| crystal | symmetry | theory | remark | result |
|---|---|---|---|---|
| CaIrFeGe2 | I-4m2 | HSE06 | - | magnetic moment 0.4 Bohr magnetons per atom |
| CdSn5Te5S | Cm | BEEF-vdW | doubtful: the gap is so narrow that the bands may be inverted | directional harmonic mean hole mass ⟨1/m_h*⟩⁻¹ 0.154 m₀ |